Crystal, Space group, Case, Method, Remark, Result
Ni3Co, R-3m, "+2.4% equibiaxial strain in (0001), other strain components zero", r2SCAN, without LO-TO splitting, ω_max(Γ) 282 cm-1
Sn2CdMgSbAs3, Cm, -, PET-OMat-S (machine-learned potential), without LO-TO splitting, ω_max(Γ) 279 cm-1
Cu2MgGeTe4, I-42m, -, vdW-DF-cx, doubtful: it includes the strain energy of another functional's geometry, formation energy -0.2 eV per atom
Li2H6PtO6, P-3, (0001) in-plane biaxial strain of -1.5%, HSE06+D3, -, (0001) out-of-plane strain 0.822 %
V7Ir, I4/mmm, -, PET-OMat-S (machine-learned potential), without LO-TO splitting, ω_max(Γ) 303 cm-1
OsLaSi3, I4mm, -, PBEsol, -, volume per atom 18 Å^3/atom
CaSbO2Cl, P21/m, +1% biaxial strain in the (001) plane, evGW@r²SCAN, -, computed minimum direct energy gap 6.087 eV
Al2PdIr2FeTi2, P-4m2, -, MN15-L, -, total magnetic moment per atom 0.1 Bohr magnetons per atom